r2SCAN+rVV10 run on WCl5 on the bare GaN(10-10) surface, associative (non-dissociative) adsorption at 1.01 nm⁻² (remark: at best metastable, as a reacted form is lower in r2SCAN+rVV10) finished: length of the shortest adsorbate-to-surface Cl-Ga bond = 2.26 Å, length of the shortest adsorbate-to-surface W-N bond = 2.07 Å, maximum change in W–Cl bond length upon adsorption = 0.386 Å